## GaN (P6_3mc), threading dislocation with b = 1/3⟨11-23⟩ (mixed type), b = 1/3⟨11-23⟩, line direction [0001], slip plane (1-100), lowest-energy core found, dislocation dipole with 17 Å core separation
dielectric-dependent r2SCAN hybrid on r2SCAN geometries results
remark: not checked against measurements; a split core, whose energy depends on the cell; the lowest core is split in two, so its energy depends on the cell
dislocation energy per unit length, including core and elastic contributions: 3.921 eV/Å

## gas-phase dissociation Ni(PMe3)⁻ (in loosely held pieces) → Ni⁻ + PMe3
ωB97M-V//ωB97X-D3(BJ) results
remark: not checked against measurements; unsure, as CCSD(T) disagrees; the double hybrid and the other functionals disagree
ΔE_diss(0 K): 0.26 eV

## initially clean InP(110) after adsorption of 5.4 Cl atoms per nm², reaction HCl(g) → Cl(surface) + 1/2 H2(g), periodic surface cell, 1.47 nm² in area
HSE06//r2SCAN+rVV10 results
remark: r2SCAN+rVV10 missed its lab check on metals; a rebuilt layer, which a real surface needn't reach
mean differential reaction energy over the range from zero to this coverage: -0.75 eV

## α-cristobalite SiO2(101) surface with 4.9 single silanol groups per nm², Cl atom (bonded to Al) of intact adsorbed AlCl3, coverage 0.61 × 10¹⁴ cm⁻²
r2SCAN+rVV10 results
length of the Cl–Al bond: 2.09 angstrom
height above the topmost non-hydrogen atom of the adsorbate-free surface: 2.8 angstrom

## gas-phase reaction SiCl2(PMe3) → SiCl2 + PMe3
PBE0-D3(BJ) results
remark: not checked against measurements
bond dissociation enthalpy (BDE) at 298 K: 125.2 kJ mol⁻¹
ΔS_rxn at 298 K and 1 bar: 157 J/(mol K)

## gas-phase dissociative ionization e⁻ + MnCpF → MnF⁺ + Cp + 2 e⁻
B2GP-PLYP-D3(BJ)//ωB97X-D3(BJ) results
remark: not checked against measurements
thermochemical threshold E_th(0 K): 11.29 eV

## interstitial H in amorphous In-Ga-Zn-O with an In:Ga:Zn atomic ratio of 1:1:4, mean over 5 sites with 3 Zn around the hydroxyl's O
HSE results
remark: a learned potential made the glass; not checked against measurements
E_m,min for one proton hop to another O, q = +1: 0.60 eV

## MeSH adsorbed on bare NiAl(110), non-dissociative adsorption, θ = 1.08 nm⁻²
rev-vdW-DF2 results
remark: the same calculation in r2SCAN+rVV10 missed its lab check
adsorption energy, negative when adsorption is favourable: -0.67 eV

## gas-phase reaction SeH(OtBu) → SeH + OtBu
a collision-limit estimate on CCSD(T)//PBE0-D3(BJ) results
remark: not checked against measurements
upper limit of log10 k∞ (k∞ in s⁻¹) at 200 °C: -6.7
upper limit of log10 k∞ (k∞ in s⁻¹) at 300 °C: -2.5
upper limit of log10 k∞ (k∞ in s⁻¹) at 400 °C: 0.5

## Cl_Zr in free-standing monolayer β-ZrNCl
dielectric-dependent range-separated hybrid r2SCAN results
remark: the same atoms are lower as another defect; an unsure charge correction; such values missed their lab check
(2+/+) CTL above the VBM: 0.87 eV
(2+/+) CTL below the CBM: 3.01 eV
position of the +2/+1 defect transition level relative to E_vac: -7.10 eV

## an isolated pair of neutral Br and Au atoms, lowest electronic state found, head-on collision, by centre-of-mass energy
scalar-relativistic LDA results
remark: not checked against measurements
minimum internuclear distance at a collision energy of 1000 eV: 0.698 angstrom
minimum internuclear distance at a collision energy of 3000 eV: 0.512 angstrom

## pair of neutral Ca and Au atoms in vacuum, spin-polarized (unrestricted), lowest state found
scalar-relativistic r2SCAN results
total spin squared ⟨S²⟩ at an interatomic distance of 1.3 Å: 0.76
total spin squared ⟨S²⟩ at an interatomic distance of 1.4 Å: 0.76
total spin squared ⟨S²⟩ at an interatomic distance of 1.5 Å: 0.76
total spin squared ⟨S²⟩ at an interatomic distance of 1.6 Å: 0.75
total spin squared ⟨S²⟩ at an interatomic distance of 1.8 Å: 0.75
total spin squared ⟨S²⟩ at an interatomic distance of 2 Å: 0.75

## gaseous In(O2CH)3⁻, doublet, anion of: tris(formato)indium
ωB97X-D3(BJ) results
In Hirshfeld charge: 0.53 e
Hirshfeld charge on each formato ligand: -0.51 e
spin population (Hirshfeld) of the indium atom: 0.69
Hirshfeld spin population on each formato ligand: 0.10

## 3-layer stack of BN in Ab Bc Cb stacking, stacking order: bottom → top, anions: uppercase
r2SCAN+rVV10 results
remark: not checked against measurements
atom-averaged electrostatic potential of layer 2 minus that of layer 1 (counting from the bottom): 139.3 mV
charge transfer (CT) in electrons from lower layer 1 to upper layer 2: -3.26 ×10¹² cm⁻²
atom-averaged electrostatic potential of layer 3 minus that of layer 2 (counting from the bottom): -20.4 mV
charge transfer (CT) in electrons from lower layer 2 to upper layer 3: 0.16 ×10¹² cm⁻²

## gaseous MgClI, name: chloroiodomagnesium
ωB97M-V//ωB97X-D3(BJ) results
change in cation energy upon geometry optimization from the neutral structure: -0.24 eV
energy of the optimised anion relative to the vertically formed anion: -0.61 eV

## the gas-phase dissociative electron attachment e⁻ + GaH2(SMe) → GaH(SMe) + H⁻
B2GP-PLYP-D3(BJ)//ωB97X-D3(BJ) results
remark: not checked against measurements
thermochemical threshold E_th(0 K): 2.78 eV

## β-Si3N4(0001) covered with NH2 (6.0 nm⁻²) and NH (6.0 nm⁻²), band of the scissor of NH2 bonded to Si (4 modes per cell) at the reacting site before the step N-H* + Hf(MeCp)2Me(OMe) → N-Hf(MeCp)2(OMe)* + CH4, computational cell 1.5 nm² in area
GGA-PBEsol results
remark: not checked against measurements; rough, from few k-points
in-plane infrared intensity I_x + I_y per cell: 46 km/mol

## the gas-phase dissociation HfCl4(SMe2) → HfCl4 + Me2S
ωB97M-V//ωB97X-D3(BJ) results
remark: not checked against measurements
energy required to break the bond at T = 0 K: 0.78 eV

## Ba-doped polar orthorhombic ZrO2 (Pca2₁) with Ba on 6.25% of cation sites and charge-compensating vacancies on 3.12% of O sites, (001) film, -2% biaxial strain, Zr30Ba2O62 SQS cell, single domain, axis 1 = long axis, axis 3 ∥ P (fluorite reference)
r2SCAN+rVV10 results
remark: not checked against measurements; functionals disagree widely
out-of-plane d33,f of a substrate-clamped film: -3.28 pm/V

## inward O diffusion at Pt(111), from the most stable adsorbed state of O to its most stable absorbed state at depth ≤ 2.15 Å, at 2.1 atoms/nm²
RPBE on rescaled rev-vdW-DF2 geometries results
overall classical barrier height (ZPE excluded): 3.37 eV

## ReOCl2⁺ + Cl + 2e⁻ channel in electron ionization of gaseous ReOCl3
B2GP-PLYP-D3(BJ)//ωB97X-D3(BJ) results
remark: not checked against measurements; a ground state's spin is unsure
thermochemical threshold E_th(0 K): 12.21 eV

## hexagonal Pd2As, r2SCAN lattice parameters and atomic positions
r²SCAN results
a-axis ρ₀λ figure of merit in the constant-mean-free-path approximation: 14.0 ×10⁻¹⁶ Ω m²
ρ₀λ product along c (constant mean free path approximation): 15.9 ×10⁻¹⁶ Ω m²
product of bulk resistivity and electron mean free path ρ_0λ (constant λ, conductivity averaged over directions): 14.6 ×10⁻¹⁶ Ω m²

## gaseous AlH3(C2H4), name: (ethylene)trihydridoaluminium
binary-encounter-Bethe (BEB) theory on Hartree-Fock orbitals with an ωB97M-V threshold results
remark: not checked against measurements
total electron-impact ionization cross section Q_ion(12 eV): 0.610 Å²
total electron-impact ionization cross section Q_ion(15 eV): 1.97 Å²
total electron-impact ionization cross section Q_ion(20 eV): 4.34 Å²
total electron-impact ionization cross section Q_ion(30 eV): 7.43 Å²
total electron-impact ionization cross section Q_ion(50 eV): 9.50 Å²
total electron-impact ionization cross section Q_ion(70 eV): 9.65 Å²

## gas-phase reaction Ba(Me-amd)2 + H2O → Ba(OH)(Me-amd) + HMe-amd, Me-amd: N,N'-dimethylacetamidinato
transition-state theory on CCSD(T)//PBE0-D3(BJ) results
remark: not checked against measurements; the saddle lies below the separated products; the reactants first form a complex; the barrier from the reactants' complex may be much higher
log10 k_eff (s⁻¹) per molecule at 100 Pa co-reactant pressure and 200 °C: 6.5

## heavily Sb-doped Si3Ge (P-4m2) with 3.12% substitution on the Ge sublattice (3.8×10²⁰ cm⁻³), atomically ordered alloy, neutral dopants on a regular lattice, r2SCAN cell of the dopant-free crystal, SOC off
HSE06 on r2SCAN geometries results
remark: this method missed its lab check
computed ΔE_g (undoped host, same electron density, jellium background): -0.017 eV

## bare NiSi(010), in the setting Pnma, whose b is the shortest axis, C atom (bonded to O and S, and to Si of the surface) of intact adsorbed COS, coverage 0.89 per nm²
RPBE ΔSCF on r2SCAN+rVV10 geometries results
remark: not checked against measurements; the thin slab distorts; the surface is metastable, as it has a lower form
ΔBE(C 1s) vs. C bonded to O and S in COS(g), bare-surface work function added: -5.65 eV

## 2-atom tantalum cluster supported on bare β-Mo2N(001), minimum-energy surface-parallel geometry
GGA-PBEsol results
minimum Ta-Ta interatomic distance in the cluster: 2.71 angstrom
nearest-neighbour distance to surface N: 1.97 angstrom
net atomic charge summed over the cluster, Bader method: 0.72 e
total Hirshfeld spin moment of the cluster: 0.0 μ_B
adhesion energy relative to the free cluster frozen in its supported geometry (positive = bound): 11.02 eV

## bare (110) face of molybdenum, full inhibitor layer of butylphosphonic acid (bound by BuPO3H2 → PC4H10O3* + ½ H2), grafting density 5.9 molecules/nm², 1.54 nm² simulation cell
r2SCAN+rVV10 results
work function φ: 2.53 eV

## Cu2O(100) with 5.6 bridging OH/nm² (model of native copper oxide), reaction [C6H6N]* + Hf(NMe2)4 → NMe2* + [C6H6N]Hf(NMe2)3 (Hf(NMe2)4 = tetrakis(dimethylamido)hafnium) at a full inhibitor layer of aniline (bound by aniline + OH* → C6H6N* + H2O; 4.2 per nm²), at a gas pressure of 10 Pa, in a 1.43 nm² simulation cell
transition-state theory on optB88-vdW//r2SCAN+rVV10 results
remark: not checked against measurements; a surface atom is drawn up, over an unknown barrier; an inhibitor lifts off the surface, over an unknown barrier; from a constrained structure, not a true saddle; the final products' energy is unknown; with estimated vibrations
log10 of the net turnover frequency in s⁻¹ at 150 °C, neglecting competing reactions: -41.4
log10 of the net turnover frequency in s⁻¹ at 250 °C, neglecting competing reactions: -34.5
log10 of the net turnover frequency in s⁻¹ at 350 °C, neglecting competing reactions: -29.8

## gaseous tris(isopropylcyclopentadienyl)lanthanum (La(iPrCp)3), C atom (bonded to 3 H and C; the higher in binding energy of 2 such; one of 2 alike), one molecule in free space
r2SCAN ΔSCF on r2SCAN+rVV10 geometries results
remark: its lab check passed, but lacked some of these elements
C 1s binding energy (referenced to the vacuum level, calibrated to one measured line): 290.34 eV
ΔE_B(C 1s) relative to C bound to 4 H in CH4(g): -0.50 eV
initial-state contribution to the C 1s core-level shift relative to C bonded to 4 H in gas-phase CH4: 0.70 eV
final-state term of ΔBE(C 1s) vs. gas-phase CH4 (reference C bonded to 4 H): -1.20 eV

## elementary step Al(CH3CH(CH2)CH3)3I* → Al(CH3CH(CH2)CH3)3* + I* over the Al–Sc-terminated (111) surface of Al3Sc
rev-vdW-DF2 results
remark: this method missed its lab check; an adsorbate has partly split
intrinsic activation energy of the surface step, from the adsorbed reactant: 0.18 eV

## underdense amorphous InGaZnO4 of density 5.24 g/cm³, O atom (bonded to 2 Ga and 2 Zn at 1.87 to 2.27 Å), pristine structure from quench run 6
HSE06 on r2SCAN geometries results
remark: such values missed their lab check; a learned potential made the glass
C_Q(¹⁷O): 4.67 MHz